First-principles data

When HgIn (space group R-3m) (+2.4% (0001) biaxial strain, out-of-plane dimension fixed) is calculated with PET-OMAD-S (machine-learned potential), the lowest optical phonon at the zone centre (negative if imaginary) is 63.12 cm⁻¹.

As measured, unstrained GaN (P63mc) has an electronic permittivity of 5.5. As measured, unstrained GaN (hexagonal, P63mc) has a refractive index of 2.4. We ran DFT (PBE) on GaN (gallium mononitride) (+2% isotropic strain within the (0001) plane) and found that its lowest optical phonon at the zone centre (negative if imaginary) is 137.7 cm⁻¹, its mean electronic relative permittivity is 6.219 and its long-wavelength refractive index (mean over directions) is 2.494.

We ran DFT-LDA on 2H-metallic silver (-3% isotropic strain within the (0001) plane) and found that its lowest optical phonon at the zone centre (negative if imaginary) is 64.78 cm⁻¹.

We ran DFT (PBE) on Cd2ZnSSe2 (space group I-4m2) and found that its lowest optical phonon at the zone centre (negative if imaginary) is 48.93 cm⁻¹.

We ran DFT (PBEsol) on In2AlP3 (space group P3m1) and found that its lowest optical phonon at the zone centre (negative if imaginary) is 47.53 cm⁻¹.

When LaScO3 (space group P3m1) is calculated with DFT-LDA, the lowest optical phonon at the zone centre (negative if imaginary) is 138.5 cm⁻¹.

When Ru2PtAgAl (space group I4mm) is calculated with SevenNet-l3i5 (machine-learned potential), the lowest optical phonon at the zone centre (negative if imaginary) is 67.39 cm⁻¹.

We ran SevenNet-0 (machine-learned potential) on LaNdCrO4 (space group I4mm) and found that its lowest optical phonon at the zone centre (negative if imaginary) is 109.5 cm⁻¹.

When PdTe2 (palladium ditelluride) (space group Pa-3) is calculated with DFT (PBEsol), the lowest optical phonon at the zone centre (negative if imaginary) is 59.98 cm⁻¹.

When PVO4 (space group Cmmm) is calculated with DFT (PBEsol) (remark: not the ground state), the lowest optical phonon at the zone centre (negative if imaginary) is 149.4 cm⁻¹.

We ran GFN1-xTB (tight binding) on Al4PAs3 (space group P3m1) and found that its lowest optical phonon at the zone centre (negative if imaginary) is 40.37 cm⁻¹.

We ran PET-OMat-S (machine-learned potential) on AuPtAl4 (space group Cccm) and found that its lowest optical phonon at the zone centre (negative if imaginary) is 31.24 cm⁻¹.

When an ultrathin sheet of GaSe (gallium monoselenide) (under an in-plane biaxial strain of -0.8%) is calculated with DFT (PBE), the lowest optical phonon at the zone centre (negative if imaginary) is 53.59 cm⁻¹.

We ran DFT (PBE) on SbAlNP (space group R3m) (lattice parameters set to GaAlNP values) and found that its lowest optical phonon at the zone centre (negative if imaginary) is 46.99 cm⁻¹.

We ran SCAN on CsTlI2 (space group P-3m1) and found that its lowest optical phonon at the zone centre (negative if imaginary) is 29.65 cm⁻¹.

When Hg8S7Se (space group P3m1) is calculated with PET-OMat-S (machine-learned potential), the lowest optical phonon at the zone centre (negative if imaginary) is 14.78 cm⁻¹.